Formula & System & Method & Remark & Shortest Ru–Ru bond length [Å] & Longest Ru–Ru bond length [Å] & Ru–N(ads) bond length [Å] \\
\hline
Ru(0001) with a quarter monolayer of atomic oxygen adsorbed at hcp hollows in a (2×2) arrangement & surface Ru atom (bonded to 9 Ru, and to N of the adsorbate; 1.1 Å below the adsorbate-free surface's top heavy atom) beside the adsorbed product of the step Ti(NMe2)4 → Ti(NMe2)3* + NMe2*, surface concentration Γ = 0.99 nm⁻² & r²SCAN+rVV10 & the product may have lower forms & 2.58 & 2.77 & 2.10 \\